Computed values

Formula; Functional; Remark; E_a from the adsorbed reactant [eV]
bond scission of adsorbed HCO that gives CO* and H* on ruthenium (10-15); r2SCAN+rVV10//rev-vdW-DF2; the same calculation in rev-vdW-DF2 missed its lab check; 0.06